DFT results

Task: estimate the HSE result for cubic NbPtGa (space group No. 216).
Answer: electronic permittivity 20.4, refractive index 4.51, birefringence 0.000, reflectance below the gap 0.406 and electronic polarisability 11.3 Å³ per formula unit

Q: What does r²SCAN give for Zr2AlC (space group R-3m)?
A: The superconducting temperature at other mu star (0.10) is 0.37 K and the superconducting temperature at other mu star (0.16) is 0.00 K.

Task: estimate the r²SCAN result for tetragonal La2Hf2O5S2 (space group No. 139) (for T = 300 K).
Answer: lattice thermal conductivity (a) 12 W/(m K), lattice thermal conductivity (b) 12 W/(m K) and lattice thermal conductivity (c) 4.9 W/(m K)

Task: estimate the r²SCAN result for rock-salt ScS (space group Fm-3m).
Answer: highest phonon energy 41 meV

Q: What does r²SCAN + spin-orbit coupling give for rhombohedral CdS (space group No. 160)?
A: The undoped Seebeck coefficient (900 K) is -665 μV/K.

Q: What does r²SCAN+rVV10 give for HgZnSeS (space group R3m)?
A: The formation energy is -0.53 eV per atom.

Task: estimate the r²SCAN+U result for monoclinic CaLaCrTiO6 (space group No. 7).
Answer: formation energy -3.33 eV per atom

Q: What does r²SCAN give for tetragonal DyBi2O4Br (space group No. 123)?
A: The highest phonon frequency is 583 cm-1, the mean phonon frequency is 252 cm-1, the Debye temperature of the mean phonon frequency is 483 K, the widest phonon gap is 0 cm-1, the zero point energy is 46.9 meV/atom and the isochoric specific heat at 298 K is 0.236 J/(g K).